| crystal | method | ¹³C isotropic hyperfine constant a at the C1 site [MHz] |
|---|---|---|
| −1 charge state of NV in diamond at a lattice strain of (+2, +2, −2)% | r2SCAN hyperfine tensor with core polarisation | 135 |